Calculated properties

When Ce-doped antipolar orthorhombic Pbca Hf0.5Zr0.5O2 with 12.5% of the cation sites occupied by Ce (on a (111) polar-phase template at 0% epitaxial strain, in its own energetically favored orientation, one Hf14Zr14Ce4O64 quasirandom configuration) is calculated with HSE06 on r2SCAN+rVV10 geometries (remark: not checked against measurements), the energy relative to the polar orthorhombic Pca2_1 film is -0.2 meV per formula unit.
When ZrO2:Nd (Pca2₁, 6.25% cation-site substitution, 1.56% of O sites vacant for charge balance) (on a (001) polar-phase template at 0% epitaxial strain, in its own energetically favored orientation, one Zr30Nd2O63 quasirandom configuration) is calculated with DFT-LDA (remark: not checked against measurements), the energy relative to the polar orthorhombic Pca2_1 film is 0.0 meV per formula unit.